γ-Ca2SiO4
functional: DFT-r2SCAN
mean linear expansion coefficient α at 1000 K: 10.0 ×10⁻⁶ K⁻¹
mean linear expansion coefficient α at 1300 K: 10.1 ×10⁻⁶ K⁻¹

hexagonal InGaO3 in No. 194
functional: DFT-r2SCAN
mean linear expansion coefficient α at 200 K: 4.0 ×10⁻⁶ K⁻¹
mean linear expansion coefficient α at room temperature: 5.6 ×10⁻⁶ K⁻¹
mean linear expansion coefficient α at 400 K: 6.4 ×10⁻⁶ K⁻¹
mean linear expansion coefficient α at 500 K: 6.9 ×10⁻⁶ K⁻¹
mean linear expansion coefficient α at 700 K: 7.3 ×10⁻⁶ K⁻¹
mean linear expansion coefficient α at 1000 K: 7.6 ×10⁻⁶ K⁻¹